First-principles data

rock-salt lanthanum nitride by HSE06 → calculated E_g 0.74 eV
Sr3TiGeO7 [I4mm] by r2SCAN → calculated E_g 2.29 eV
ZnHf4Se8 [F-43m] by r2SCAN+rVV10 → calculated E_g 0.00 eV
BaWO3F2 [Pmmn] by HSE06 → calculated E_g 5.06 eV
CsTlCu2Ge2Se6 [P4cc] by HSE06 → calculated E_g 2.17 eV
InPb2Bi [P-6m2] by r2SCAN+rVV10 → calculated E_g 0.00 eV
RbNaSnSbBr [R3m] by HSE06+D3 → calculated E_g 1.67 eV
Rb2LiTaO4 [Cmc21] by r2SCANh → calculated E_g 5.29 eV
ZnAs2Cl2 [R-3m] by HSE06 → calculated E_g 2.28 eV
BAsSe3 [C2/m] by HSE06 → calculated E_g 0.96 eV
BaCa2 [P-3m1] by r2SCAN → calculated E_g 0.00 eV
SnGe3O8 [Immm] by evGW0 → calculated E_g 4.05 eV